Calculated properties

* BiSbTe$_{3}$ [P2/m], Be dopant on a Sb site (BeSb), an ordered alloy: r2SCAN+rVV10 QTAIM charge of the Be atom with the defect in the -1 charge state 1.55 e